formula	space group	system	theory	remark	result
L12 Al3Lu	Pm-3m	(111) top surface, current in that plane and perpendicular to [10-1], single crystal with fully diffuse surfaces	r²SCAN + a Boltzmann size-effect model	not checked against measurements; its bulk resistivity comes from a calculation that missed its lab check	resistivity of a 5 nm wide square wire at 295 K 32.3 micro-ohm cm; resistivity of a 10 nm wide square wire at 295 K 19.6 micro-ohm cm; resistivity of a 20 nm wide square wire at 295 K 13.1 micro-ohm cm
titanium aluminium carbide 312	#194	(11-20) top surface, current in that plane and perpendicular to [1-100], single crystal with fully diffuse surfaces	r²SCAN + a Boltzmann size-effect model	not checked against measurements; its bulk resistivity comes from a calculation that missed its lab check	resistivity of a 5 nm wide square wire at 295 K 228 micro-ohm cm; resistivity of a 10 nm wide square wire at 295 K 147 micro-ohm cm; resistivity of a 20 nm wide square wire at 295 K 106 micro-ohm cm
YNi2Ge2	I4/mmm	(001) top surface, current along [100], single crystal with fully diffuse surfaces	r²SCAN + a Boltzmann size-effect model	not checked against measurements; its bulk resistivity comes from a calculation that missed its lab check	resistivity of a 5 nm wide square wire at 295 K 57.7 micro-ohm cm; resistivity of a 10 nm wide square wire at 295 K 43.5 micro-ohm cm; resistivity of a 20 nm wide square wire at 295 K 36.1 micro-ohm cm
CuS2	Pnnm	(100) top surface, current in that plane and perpendicular to [001], single crystal with fully diffuse surfaces	r²SCAN + a Boltzmann size-effect model	not checked against measurements; its bulk resistivity comes from a calculation that missed its lab check	resistivity of a 5 nm wide square wire at 295 K 48.7 micro-ohm cm; resistivity of a 10 nm wide square wire at 295 K 37.4 micro-ohm cm; resistivity of a 20 nm wide square wire at 295 K 31.6 micro-ohm cm
Heusler Ni2ScAl	-	averaged over orientations, single crystal with fully diffuse surfaces	PBEsol + a Boltzmann size-effect model	not checked against measurements; its bulk resistivity comes from a calculation that missed its lab check	resistivity of a 5 nm wide square wire at 295 K 32.6 micro-ohm cm; resistivity of a 10 nm wide square wire at 295 K 22.3 micro-ohm cm; resistivity of a 20 nm wide square wire at 295 K 17.3 micro-ohm cm; resistivity of a 50 nm wide square wire at 295 K 14.5 micro-ohm cm
Cu3Au-type HfIr3	-	(110) top surface, current in that plane and perpendicular to [001], single crystal with fully diffuse surfaces	r²SCAN + a Boltzmann size-effect model	not checked against measurements; its bulk resistivity comes from a calculation that missed its lab check	resistivity of a 5 nm wide square wire at 295 K 27.7 micro-ohm cm; resistivity of a 10 nm wide square wire at 295 K 19.2 micro-ohm cm; resistivity of a 20 nm wide square wire at 295 K 14.8 micro-ohm cm
tetragonal pentamolybdenum trisilicide	-	(110) top surface, current along [001], single crystal with fully diffuse surfaces	r²SCAN + a Boltzmann size-effect model	not checked against measurements; its bulk resistivity comes from a calculation that missed its lab check	resistivity of a 5 nm wide square wire at 295 K 81.5 micro-ohm cm; resistivity of a 10 nm wide square wire at 295 K 64.1 micro-ohm cm; resistivity of a 20 nm wide square wire at 295 K 55.7 micro-ohm cm
MoPt	#51	(100) top surface, current along [010], single crystal with fully diffuse surfaces	r²SCAN + a Boltzmann size-effect model	not checked against measurements; its bulk resistivity comes from a calculation that missed its lab check	resistivity of a 5 nm wide square wire at 295 K 20.4 micro-ohm cm; resistivity of a 10 nm wide square wire at 295 K 17.3 micro-ohm cm; resistivity of a 20 nm wide square wire at 295 K 15.5 micro-ohm cm